Calculated properties

Task: estimate the r2SCAN-D4/SMD//B3LYP-D4 result for HOCl + SiH2(OH)(SbH2) → HCl + SiH2(OH)(OSbH2) (in water) (1 M undissociated species in pure water, implicit solvent only) (remark: checked against only a few measurements).
Answer: free-energy change ΔG from reactants to products at 25 °C -332.7 kJ/mol

Task: estimate the HSE06 result for the complex formed by H in an interstitial position and Li on the Al site in wurtzite aluminum nitride (P63mc, #186) (charge +1, spin 1, about Cs symmetry, nucleus: H with 1 N at 1.02 Å and 1 Li at 1.91 Å, part of the defect, 2.75 Å from the atom with the most spin) (remark: the ground state is unsure).
Answer: ¹H A-tensor principal component of least magnitude 1.14 MHz, median-magnitude eigenvalue of A(¹H) -1.67 MHz and largest-magnitude principal value of the ¹H hyperfine tensor 4.66 MHz

Q: What does r2SCAN on r2SCAN+rVV10 geometries give for a surface O atom (bonded to 3 Y, and to Mo of the adsorbate; 0.1 Å above the adsorbate-free surface's top heavy atom) beside intact adsorbed MoO2Cl2 on pristine bixbyite-type Y2O3(111) (adsorbate coverage of 0.52 per nm²) (remark: partly dissociated, with a bond stretched by over 18%; at best metastable, as a reacted form is lower)?
A: The net Bader charge of the oxygen atom in the ground state is -1.18 e and the q_Bader(O) with the core hole (hole charge included) is -0.76 e.

Q: What does r2SCAN+rVV10 give for a Mo atom (bonded to 2 O and 2 Cl, and to O and F of the surface) of intact adsorbed MoO2Cl2 on fluorinated wurtzite ZnO(10-10), with 11.9 F per nm² (coverage 0.75 per nm²) (remark: the surface is metastable, as it has a lower form; partly dissociated, with a bond stretched by over 18%; at best metastable, as a reacted form is lower; a bond of the surface opens)?
A: The shortest Mo–O bond length is 1.72 Å, the maximum Mo–O bond length is 1.74 Å, the shortest Mo–Cl bond length is 2.27 Å, the maximum Mo–Cl bond length is 2.85 Å, the r(Mo_ads–O_surf) is 1.91 Å and the r(Mo_ads–F_surf) is 2.11 Å.

Task: estimate the rev-vdW-DF2 with HSE06 band edges result for Zn on the Al site in ordered In0.25Al0.75As (P-43m, #215) (ordered alloy, chemical potentials referenced to the elemental phases) (remark: not checked against measurements).
Answer: energy of defect formation with the Fermi level at the gap centre 0.65 eV and ground-state defect charge for E_F − E_V = E_g/2 -1 e

Task: estimate the RPBE//rev-vdW-DF2 result for OH on the Si-terminated (111) surface of CoSi2 precovered with 9.9 N/nm² (lateral cell area: 1.12 nm²) (remark: the same calculation in rev-vdW-DF2 missed its lab check on clean surfaces; the surface itself rearranges; the layer rearranges into a higher form than its reference, and a lower one may exist; may include a further rebuilding of the surface).
Answer: formation energy referenced to gas-phase H2O and H2 -1.67 eV and ΔΔE_ads vs. clean surface (positive = weaker binding) -1.28 eV

Task: estimate the TASK on r2SCAN geometries result for In2O3 (Ia-3) doped with boron to 9.5×10²⁰ cm⁻³ (3.12% of the indium sites) (periodically repeated neutral dopants, site with 6 O neighbors and point symmetry 1, r2SCAN lattice constants of the pristine host, no SOC) (remark: not checked against measurements; another form is close in energy, and other methods may prefer it).
Answer: number of free carriers per dopant atom in the host bands 0.00

Q: What does r2SCAN give for C on Ga's site with added H near the interface of Si3N4 on the polar faces of GaN (depth 0.5 Å in the GaN, Ga-polar (0001) face against Si3N4, interface 1) (remark: one site in one model; not checked against measurements)?
A: The ΔE_rxn for passivation at E_F = (E_C + E_V)/2 of GaN (molecular H2 reservoir, negative = exothermic) is -0.93 eV.

Q: What does DD-RSH-CAM give for Ag on the Ga site in ordered Ga0.125Al0.875N (Cm, #8) (alloy with ordered site occupancies) (remark: less sure for a partly filled d or f shell)?
A: The (-/2-) CTL above the VBM is 2.95 eV and the (-/2-) CTL below the CBM is 3.04 eV.

Q: What does rev-vdW-DF2//r2SCAN+rVV10 give for the reaction Si3H8(g) → SiH(SiH3)2* + H* (dissociative adsorption) at two neighbouring top atoms (bare Si and bare Si) on otherwise H-terminated Si(111) (lateral cell area of 1.15 nm²) (remark: not checked against measurements)?
A: The adsorption energy of the reactant before it reacts (negative values mean binding) is -0.66 eV and the E_rxn (product vs. separated reactants) is -2.74 eV.

Task: estimate the rev-vdW-DF2 result for Ti(CH3CH(CH3)O)4 adsorbed on Si/Ti-terminated C54-TiSi2(131) (axes a < b < c) (remark: this method missed its lab check on binding energies).
Answer: harmonic ΔG_ads at 200 °C, 10 Pa -1.99 eV, harmonic ΔG_ads at 300 °C, 10 Pa -1.64 eV and harmonic ΔG_ads at 400 °C, 10 Pa -1.29 eV

Task: estimate the r2SCAN result for an O atom (bonded to 3 Ga; 3.33 Å from the defect) at interstitial H (charge -1; as a hydroxyl; nearest metals Ga at 2.5 Å, Zn at 2.5 Å, In at 3.0 Å, In at 3.0 Å and Ga at 3.0 Å) in amorphous In-Ga-Zn-O (In:Ga:Zn = 1:3:6) (remark: not checked against measurements; a learned potential made the glass; it may ionize in a larger cell; metals trap two of the electrons, and in HSE06 such forms are almost never as stable as charge +1; without the cell's charged background, about 0.2 eV higher per unit of positive charge; with the core hole its sign may differ).
Answer: initial-state chemical shift of the O 1s binding energy from its mean in the defect-free film 0.40 eV and initial-state O 1s core-level binding energy shift relative to the same atom in the defect-free structure 0.04 eV

Q: What does HSE06 on r2SCAN geometries give for an In atom (with a share of the trapped electrons; neighbours O at 2.19, 2.22, 2.28 and 2.42 Å; nearest metal Ga at 2.94 Å; 1.74 Å from the defect) at an O vacancy (charge 0; the missing O was bonded to 3 In; nearest metals In at 1.7 Å, In at 2.0 Å, In at 2.2 Å, In at 3.2 Å and In at 3.3 Å) in amorphous indium gallium oxide with an atomic In:Ga ratio of 2:1 (remark: such values missed their lab check, which had only other elements; a learned potential made the glass)?
A: The ¹¹⁵In NQCC (C_Q) is -243 MHz and the η (EFG) is 0.70.

Q: What does LDA on r2SCAN+rVV10 geometries give for the ZrB2(0001)/w-Ga0.67Sc0.33N(0001)/ZrB2(0001) junction in short circuit with Zr termination of both electrodes (N = 8 cation planes, zigzag-chain ordering of the minority cation, ZrB2 (AlB2 type) strained to the film, monodomain) (remark: the same calculation in HSE06 missed its lab check; an interface reacted; carriers spilled into the film in r2SCAN+rVV10, so barriers and fields reflect a pinned band edge, not the interface)?
A: The n-type SBH (polarization away from the interface) is -0.27 eV, the n-type SBH (polarization into the interface) is 1.44 eV, the hole barrier height for polarization directed away from the interface is 3.36 eV and the hole barrier Φ_h at the interface with positive bound polarization charge is 1.66 eV.

Q: What does r2SCAN+rVV10 give for a short-circuited LaNiO3/PbZr0.5Ti0.5O3/LaNiO3 (001) capacitor with a tetragonal P4mm film and LaO-terminated electrodes (17 cation planes thick, ending in (Zr,Ti)O2, ordered alloy, cubic perovskite LaNiO3 strained to fit the film, abrupt single-domain model, planes counted from the interface that the polarization points away from) (remark: not checked against measurements; the electrode is strained by up to 5.1%)?
A: The layer-projected DOS at the Fermi energy, cation layer 1 is 0.013 per eV per cation, the layer-projected DOS at the Fermi energy, cation layer 2 is 0.00032 per eV per cation, the layer-projected DOS at the Fermi energy, cation layer 3 is 0.00084 per eV per cation, the layer-projected DOS at the Fermi energy, cation layer 4 is 1.8e-05 per eV per cation, the layer-projected DOS at the Fermi energy, cation layer 5 is 6e-05 per eV per cation and the layer-projected DOS at the Fermi energy, cation layer 6 is 7.9e-07 per eV per cation.

Task: estimate the HSE06-D3(BJ)//r2SCAN+rVV10 result for the reaction O-H* + GeH4 → O-GeH3* + H2 (first ligand exchange) on hydroxylated α-phase Al2O3(0001) at 15.3 bridging OH per nm² (lateral cell size 1.37 nm²) (remark: not checked against measurements).
Answer: ΔE_ads of the pre-reaction complex (negative when bound) -0.35 eV, E(separated products) − E(separated reactants) 0.03 eV, overall reaction energy at the most favourable site found (isolated reactants → isolated products) -0.19 eV, reaction energy ΔE_r before product desorption, referenced to the separated reactants -0.09 eV and desorption energy E_des of the gaseous product 0.12 eV

Q: What does PBEsol (partly with r2SCAN force constants) + T-matrix and Boltzmann transport give for B in an interstitial position in zinc blende gallium phosphide (F-43m, #216) (charge state +1, free-carrier scattering neglected, defect concentration 1 × 10²⁰ cm⁻³) (remark: the same calculation in r2SCAN missed its lab check on dopants that give free carriers; the defect's scattering is probably a little low; from a small supercell, whose images affect the defect strongly)?
A: The relative reduction in κ_ph (300 K) is 74 % and the additional thermal resistivity at room temperature is 29 m K/kW.

Task: estimate the PBEsol on HSE06 geometries result for N on C's site next to a vacancy of Si in 3C-SiC (F-43m) (3C polytype, charge -1, spin 1, about C3v symmetry, nucleus: C with 3 Si at 1.82 to 1.83 Å, with the most spin, mean of 3 alike).
Answer: ¹³C Fermi contact term a 54.4 MHz, anisotropic ¹³C HFC A_aniso (A∥ = A_iso + 2A_aniso) 20.5 MHz and Voronoi atomic spin population ρ 0.484 electrons

Task: estimate the r2SCAN result for a Ga atom (bonded to 4 O; 3.00 Å from the defect) at an O vacancy (charge 0; the missing O was bonded to 3 Ga; nearest metals Ga at 1.2 Å, Ga at 1.7 Å, Ga at 3.0 Å, Zn at 3.1 Å and Ga at 3.5 Å) in amorphous In-Ga-Zn-O (In:Ga:Zn = 1:4:1) (remark: not checked against measurements; a learned potential made the glass; with the core hole its sign may differ).
Answer: initial-state chemical shift of the Ga 1s binding energy from its mean in the defect-free film 0.30 eV and initial-state Ga 1s core-level binding energy shift relative to the same atom in the defect-free structure 0.15 eV

Task: estimate the DD-PBE0 result for F on O's site in amorphous In-Ga-Zn oxide (In:Ga:Zn = 2:3:1) (at an O site originally bonded to Ga at 1.86 Å, Ga at 2.06 Å, In at 2.20 Å, In at 2.23 Å, Fermi level at the conduction band minimum, against ½F2 and ½O2) (remark: a learned potential made the glass; not checked against measurements; one site in one model).
Answer: E^f (q = +1) 0.42 eV

Q: What does ωB97M-V with measured sublimation enthalpies give for the reaction W(CH3)6(g) + 6 HCOOH(g) → W(s) + 12 CO(g) + 15 H2(g) (remark: this method missed its lab check)?
A: The enthalpy change of the reaction at 298 K is 7.73 eV.

Task: estimate the r2SCAN-D4//rev-vdW-DF2 result for solid Hf(hmds)2(NMe2)Cl (molecular crystal, space group P21/c, 8 formula units per primitive cell, hypothetical packing copied from the Zr analogue) (remark: the same calculation in rev-vdW-DF2 missed its lab check on differences between like compounds).
Answer: E_sub (no ZPE or thermal corrections) 113.8 kJ/mol, enthalpy of sublimation at 298 K, estimated as the static sublimation energy minus 2RT 108.9 kJ/mol and D4 dispersion correction to the static sublimation energy 83.6 kJ/mol

Task: estimate the HSE06 ΔSCF result for a Ge atom (bonded to 3 O at 1.75 to 1.76 Å and 1 Ge at 2.47 Å; 1.4 Å from the defect's centre; 1.0 Å into the amorphous GeO2 from the interface) at an O vacancy (charge 0; 0.1 Å into the amorphous GeO2 from the interface) in a stack of Ge(001) with an overlayer of GeO2 (remark: atoms' shifts narrowly missed their lab check; one small model of the interface).
Answer: Ge 2p chemical shift relative to the same atom in the absence of the defect -0.71 eV

Task: estimate the PBE0-D3(BJ)/SMD//B3LYP-D4 result for silicon–carbon bond rupture by F⁻ together with NH4⁺ in water for the Si(OH)2F–CH3 cluster representing a low-k organosilicate (3 additional explicit water molecules, 1 M preassociated etchant, associative pathway) (remark: this method missed its lab check).
Answer: ΔG(separated reactants → reactant complex) at 25 °C 5.1 kJ/mol, activation free energy from the separated reactants to the first transition state (Si–F bond formation) at 25 °C 37.1 kJ/mol, Gibbs energy of the addition intermediate at 25 °C measured from the isolated reactants 24.0 kJ/mol, relative free energy of TS2 at 25 °C (Si-C cleavage and H transfer, separated reactants taken as zero) 164.6 kJ/mol and Gibbs free energy change from the separated reactants to the product complex at 25 °C -75.5 kJ/mol